15R-ZnS, relaxed from R3m polymorph 2 / WC / calculated smallest direct gap: 2.007 eV; vs lab value: ZnS (zincblende, F-43m): band gap 3.7 eV (300 K)
SiI4 (P-43m) / r2SCAN+D3(BJ) / calculated smallest direct gap: 2.267 eV